| crystal | system | functional | remark | result |
|---|---|---|---|---|
| InGaZnO4 in the amorphous state | In atom (bonded to 6 O; to 5 O without the defect; 2.84 Å from the defect) at interstitial H (charge -1; as a hydroxyl; nearest metals Ga at 2.4 Å, Ga at 2.5 Å, Ga at 2.7 Å, In at 2.8 Å and Ga at 2.9 Å) | r2SCAN meta-GGA | not checked against measurements; a learned potential made the glass; it may ionize in a larger cell; metals trap two of the electrons, and in HSE06 such forms are almost never as stable as charge +1; without the cell's charged background, about 0.2 eV higher per unit of positive charge; with the core hole its sign may differ | initial-state In 1s binding-energy shift (relative to its element's mean in the defect-free film) -0.17 eV; initial-state In 1s binding-energy shift (relative to the same atom without the defect) 0.23 eV |
| amorphous oxide with a metal composition of In:Ga:Zn = 4:2:3 | In atom (bonded to 5 O; 2.96 Å from the defect) at an O vacancy holding one H (charge +1; as H on metal; the missing O was bonded to 3 In; nearest metals In at 2.1 Å, In at 2.2 Å, In at 2.4 Å, In at 3.1 Å and In at 3.2 Å) | r2SCAN meta-GGA | not checked against measurements; a learned potential made the glass; without the cell's charged background, about 0.2 eV higher per unit of positive charge; with the core hole its sign may differ | initial-state In 1s binding-energy shift (relative to its element's mean in the defect-free film) -0.19 eV; initial-state In 1s binding-energy shift (relative to the same atom without the defect) 0.14 eV |
| amorphous In-Ga-Zn oxide (In:Ga:Zn = 5:1:3) | In atom (bonded to 5 O; to 6 O without the defect; 2.36 Å from the defect) at an O vacancy holding two H (charge 0; as two H on metals; the missing O was bonded to 3 In and 1 Ga; nearest metals Ga at 1.9 Å, In at 2.3 Å, In at 2.3 Å, In at 2.4 Å and In at 3.5 Å) | r2SCAN meta-GGA | not checked against measurements; a learned potential made the glass; with the core hole its sign may differ | initial-state In 1s binding-energy shift (relative to its element's mean in the defect-free film) 0.50 eV; initial-state In 1s binding-energy shift (relative to the same atom without the defect) 0.27 eV |
| amorphous In-Ga mixed oxide with a molar In-to-Ga ratio of 1:1 | In atom (bonded to 7 O; to 6 O without the defect; 2.42 Å from the defect) at interstitial H (charge -1; as a hydroxyl; nearest metals In at 2.4 Å, Ga at 2.5 Å, In at 2.5 Å, In at 2.7 Å and Ga at 3.0 Å) | r2SCAN meta-GGA | not checked against measurements; a learned potential made the glass; metals trap two of the electrons, and in HSE06 such forms are almost never as stable as charge +1; includes a lasting rearrangement of the glass; without the cell's charged background, about 0.2 eV higher per unit of positive charge; with the core hole its sign may differ | initial-state In 1s binding-energy shift (relative to its element's mean in the defect-free film) -0.08 eV; initial-state In 1s binding-energy shift (relative to the same atom without the defect) -0.34 eV |
| amorphous oxide with a metal composition of In:Ga:Zn = 2:1:1 | In atom (bonded to 6 O; 2.57 Å from the defect) at interstitial H (charge -1; as a hydroxyl; nearest metals Zn at 2.3 Å, In at 2.6 Å, In at 2.7 Å, In at 3.0 Å and In at 3.0 Å) | r2SCAN meta-GGA | not checked against measurements; a learned potential made the glass; it may ionize in a larger cell; metals trap two of the electrons, and in HSE06 such forms are almost never as stable as charge +1; without the cell's charged background, about 0.2 eV higher per unit of positive charge; with the core hole its sign may differ | initial-state In 1s binding-energy shift (relative to its element's mean in the defect-free film) -0.07 eV; initial-state In 1s binding-energy shift (relative to the same atom without the defect) 0.21 eV |
| amorphous In-Ga-Zn oxide (In:Ga:Zn = 4:1:1) | In atom (bonded to 5 O; to 6 O without the defect; 2.45 Å from the defect) at an O vacancy (charge +2; the missing O was bonded to 2 In and 2 Ga; nearest metals Ga at 2.2 Å, In at 2.3 Å, In at 2.5 Å, Ga at 2.8 Å and Zn at 3.3 Å) | r2SCAN meta-GGA | not checked against measurements; a learned potential made the glass; includes a lasting rearrangement of the glass; without the cell's charged background, about 0.2 eV higher per unit of positive charge; with the core hole its sign may differ | initial-state In 1s binding-energy shift (relative to its element's mean in the defect-free film) 0.72 eV; initial-state In 1s binding-energy shift (relative to the same atom without the defect) 0.42 eV |
| amorphous oxide with a metal composition of In:Ga:Zn = 3:1:2 | In atom (bonded to 6 O; to 5 O without the defect; 3.97 Å from the defect) at an O vacancy (charge +2; the missing O was bonded to 1 In, 2 Ga and 1 Zn; nearest metals Zn at 2.0 Å, In at 2.1 Å, Ga at 2.2 Å, Ga at 2.3 Å and In at 3.7 Å) | r2SCAN meta-GGA | not checked against measurements; a learned potential made the glass; includes a lasting rearrangement of the glass; without the cell's charged background, about 0.2 eV higher per unit of positive charge; with the core hole its sign may differ | initial-state In 1s binding-energy shift (relative to its element's mean in the defect-free film) -0.13 eV; initial-state In 1s binding-energy shift (relative to the same atom without the defect) 0.20 eV |
| In2O3 in the amorphous state | In atom (neighbours O at 2.14, 2.14, 2.15, 2.20, 2.24 and 2.41 Å; nearest metal In at 3.34 Å), quenched sample no. 4, free of defects | r2SCAN meta-GGA | not checked against measurements; a learned potential made the glass | initial-state In 1s binding-energy shift (relative to its element's mean in the defect-free film) -0.12 eV |
| amorphous In-Ga-Zn oxide (In:Ga:Zn = 2:2:1) | In atom (bonded to 6 O; 2.87 Å from the defect) at interstitial H (charge +1; as a hydroxyl; nearest metals Ga at 2.4 Å, Zn at 2.6 Å, In at 2.7 Å, Ga at 2.8 Å and In at 2.9 Å) | r2SCAN meta-GGA | not checked against measurements; a learned potential made the glass; without the cell's charged background, about 0.2 eV higher per unit of positive charge; with the core hole its sign may differ | initial-state In 1s binding-energy shift (relative to its element's mean in the defect-free film) 0.52 eV; initial-state In 1s binding-energy shift (relative to the same atom without the defect) 0.18 eV |
| amorphous In-Ga mixed oxide with a molar In-to-Ga ratio of 2:1 | In atom (bonded to 5 O; 3.91 Å from the defect) at an O vacancy holding one H (charge +1; as H on metal; the missing O was bonded to 1 In and 2 Ga; nearest metals Ga at 2.1 Å, Ga at 2.5 Å, In at 3.1 Å, Ga at 3.2 Å and Ga at 3.6 Å) | r2SCAN meta-GGA | not checked against measurements; a learned potential made the glass; without the cell's charged background, about 0.2 eV higher per unit of positive charge; with the core hole its sign may differ | initial-state In 1s binding-energy shift (relative to its element's mean in the defect-free film) 0.12 eV; initial-state In 1s binding-energy shift (relative to the same atom without the defect) 0.01 eV |
| amorphous In-Zn mixed oxide with a molar In-to-Zn ratio of 2:1 | In atom (bonded to 6 O; 3.69 Å from the defect) at an O vacancy (charge 0; the missing O was bonded to 3 In; nearest metals In at 1.4 Å, In at 2.1 Å, In at 2.4 Å, In at 3.3 Å and In at 3.3 Å) | r2SCAN meta-GGA | not checked against measurements; a learned potential made the glass; with the core hole its sign may differ | initial-state In 1s binding-energy shift (relative to its element's mean in the defect-free film) -0.36 eV; initial-state In 1s binding-energy shift (relative to the same atom without the defect) 0.04 eV |
| amorphous In-Ga mixed oxide with a molar In-to-Ga ratio of 1:2 | In atom (neighbours O at 2.05, 2.05, 2.22, 2.27 and 2.27 Å; nearest metal Ga at 3.02 Å), quenched sample no. 2, free of defects | r2SCAN meta-GGA | not checked against measurements; a learned potential made the glass | initial-state In 1s binding-energy shift (relative to its element's mean in the defect-free film) 0.15 eV |